Y2CuGa in P4/mmm, (110) surface, 12.1 Å film / mBEEF / work function 3.5 eV
YNi2CuGa4(10-10) surface in R-3m, film 5.8 angstroms in thickness / r2SCAN meta-GGA (remark: doubtful: the cells may differ in a second way, such as a distortion that only some of them made, so their differences needn't come from the stated change) / work function 4.1 eV
ordered In0.8Ga0.2Te0.6Se0.4(0 1 0) surface in R3m, film 8.4 angstroms in thickness / HSE06 hybrid DFT / work function 4.6 eV
HfTa2NbC4(11-20) surface in R3m, film 7.9 angstroms in thickness / DFT-LDA / work function 3.8 eV